Simulation summary

Ge(SeO3)(TeO3) (space group P213, no. 198), (100) surface by r²SCAN+rVV10 -> surface energy 0.8 J/m^2
(110) Hg4Ge23 surface (space group Pm-3n, no. 223) by r²SCAN -> surface energy 0.9 J/m^2
(011) B5AsP4 surface (space group C2221, no. 20) by r²SCAN+rVV10 -> surface energy 2.2 J/m^2
Na2Ca11Mg21Ga2O36 (space group P3m1), (10-11) surface by r²SCAN -> surface energy 1.9 J/m^2
(101) Ni2IrPt surface (space group P4/mmm, no. 123) by r²SCAN -> surface energy 2.4 J/m^2
Lu2InSi2 (space group P4/mbm), (201) surface by r²SCAN -> surface energy 1.0 J/m^2
(331) Li5IrPd4In6 surface (space group F-43m, no. 216) by r²SCAN+rVV10 -> surface energy 1.1 J/m^2
(012) Ni2InPb2Bi4 surface (space group Pmn21, no. 31), spin-restricted by r²SCAN -> surface energy 0.2 J/m^2
(101) Ba3BN3 surface (space group P4/mmm, no. 123) by r²SCAN -> surface energy 0.6 J/m^2
SnTa2TeO10 (space group P1), (01-1) surface by r²SCAN -> surface energy 1.1 J/m^2
(100) Sc5Pd4Pt5ZnSn4 surface (space group Imm2, no. 44) by r²SCAN -> surface energy 1.2 J/m^2
(010) ErPdGa2 surface (space group Cmcm, no. 63), another cut of the same face by r²SCAN -> surface energy 1.3 J/m^2
(001) Ir4CuB3 surface (space group I4/mcm, no. 140) by GGA-PBEsol -> surface energy 1.2 J/m^2
NaWO3 (space group P4/mbm), (102) surface by r²SCAN -> surface energy 1.4 J/m^2
(010) Ac2MgTiS6 surface (space group P21/c, no. 14) by r²SCAN+rVV10 -> surface energy 0.8 J/m^2
PbNd3Sb4Se4S8 (space group P1), (101) surface by r²SCAN+rVV10 -> surface energy 0.4 J/m^2